Computed values

With optB86b-vdW, we obtain for a parallel bilayer of H-WTe2 on PtS2 in AbC BcB stacking (sites lettered from the bottom, anions in capitals, strained to a common lattice) (remark: not checked against measurements; sensitive to the choice of valence shells) an energy relative to AbC AbA stacking of -13.64 meV per unit cell and an interlayer spacing d (between the facing atomic planes) of 3.150 Å.